DFT (r2SCAN) gives VMo2NbS8 (P2/m) a density of states within about 0.4 eV of the Fermi level of 0.650 states/eV per atom.

DFT (r2SCAN) gives Zr2FeAl3 (P63/mmc) (remark: not the ground state) a density of states within about 0.4 eV of the Fermi level of 0.721 states/eV per atom and a spin polarisation near the Fermi level of 2.46 %.

MS-B86bl gives La4FeCuCo2Ge8 (Cm) (-4.5% biaxial strain in the (001) plane) a density of states within about 0.4 eV of the Fermi level of 0.499 states/eV per atom.

DFT (PBEsol) predicts that Ca2CrP3 (P-1) has a density of states within about 0.4 eV of the Fermi level of 0.467 states/eV per atom.